GGA-PBEsol gives a Mg substitutional (MgC) in diamond (carbon) (neutral charge state, spin magnetic moment 2 μ<sub>B</sub>) (remark: rough, as its spin state depends on the k-points; sensitive to a small gap between the defect's levels) a Mg–C stretching force constant for the nearest C atom of 24.7 eV/Å² and a Mg–C stretching force constant for the 2nd to 4th nearest C atoms of 20.3 eV/Å².